First-principles data

Lu₃O₃SCl (R3̄m, rhombohedral), gap: HSE06, wavelength: 589, thickness: 500; r²SCAN+rVV10 with independent particles and HSE06's gap, at 589 nm; refractive index at 589 nm, if that lies below the direct gap: 2.13; birefringence at 589 nm, if that lies below the direct gap: 0.016